Q: What does LDA give for the (100) surface of RbAgH2Br4 (space group I222) (9.2 Å film) (remark: doubtful: it includes the strain energy of another functional's geometry)?
A: The E_surf is 0.3 J/m2.

Task: estimate the PBEsol result for a (001) slab of orthorhombic Au6Ag5In (space group Immm, No. 71) (18.2 Å film).
Answer: E_surf 1.2 J/m2